Computed values

Task: estimate the r2SCAN+rVV10 result for C8H7ClO2Ru (P21/c, no. 14).
Answer: average volume per atom 12 Å³/atom